[r2SCAN+rVV10] Y2Pt3CuGe4 [C222], Ni substituting for Pt (4-fold site), 1 in 9: substitutional energy = 0.65 eV